Calculated properties

r2SCAN predicts that MgHgGe2As4 in I-4 has an incompressibility of 61 GPa.
MACE-MPA-0+D3(BJ) (machine-learned potential) predicts that Cd3Mg3S4Se2 in C2/m has an incompressibility of 75 GPa.
HSE06 gives KIrO2 in P-3m1 an incompressibility of 126 GPa.
SevenNet-0 (machine-learned potential) predicts that Mg3Zn3Se5Te in P3m1 has an incompressibility of 47 GPa.
MACE-MPA-0 (machine-learned potential) predicts that Ca2CoPt3 in R-3m (remark: not the ground state) has an incompressibility of 108 GPa.
PET-OMat-S (machine-learned potential) predicts that Li4LuSc3Te8 in C2/m has an incompressibility of 42 GPa.
PBEsol gives Cd4SSe2Te in P-4m2 an incompressibility of 51 GPa.
LDA gives GeBi2Se2Te2 in R-3m an incompressibility of 54 GPa.
r2SCAN gives CdPb4Se5 in I4/mmm an incompressibility of 47 GPa.
PET-OMat-S (machine-learned potential) gives Co2Pt3Ni3 in Pm an incompressibility of 189 GPa.
SevenNet-0 (machine-learned potential) gives CaLu2O4 in Fd-3m an incompressibility of 118 GPa.
PBEsol gives Mn5SeTe4 in I-4m2 (on the lattice of Cd5SeTe4) an incompressibility of 27 GPa.
SevenNet-0 (machine-learned potential) predicts that MgSc3Pt2 in P4/mmm (remark: doubtful: it relaxed to a cell whose proportions differ from the given one's by over 8%) has an incompressibility of 73 GPa.
PET-OMat-S+D3(BJ) (machine-learned potential) predicts that Na2PdBr6 in R-3 has an incompressibility of 20 GPa.
PBEsol gives FeRhAl2 in P4/mmm (cell parameters taken from FeCoAl2) an incompressibility of 279 GPa.
PET-OMat-S+D3(BJ) (machine-learned potential) predicts that Ag2HfSeO6 in Fm-3m has an incompressibility of 182 GPa.
SevenNet-0 (machine-learned potential) gives BaPbUCoO6 in P4/nmm an incompressibility of 77 GPa.
PET-OMat-S (machine-learned potential) predicts that Ti3TaCo4 in R-3m has an incompressibility of 168 GPa.
r2SCAN gives LaWO4 in Cmmm an incompressibility of 174 GPa.
PET-MAD-S 1.6 (machine-learned potential) predicts that Hf3Zr3RhSb2 in P-62m has an incompressibility of 114 GPa.
r2SCAN gives Ru8Ga in I4/mmm an incompressibility of 288 GPa.
PBEsol gives Cd3Hg3SSe5 in P3m1 an incompressibility of 53 GPa.
PBEsol gives Ca4Mn4P4CN3 in I4mm an incompressibility of 128 GPa.
MACE-MPA-0 (machine-learned potential) predicts that Hf4ZrFe5 in P4/mmm has an incompressibility of 145 GPa.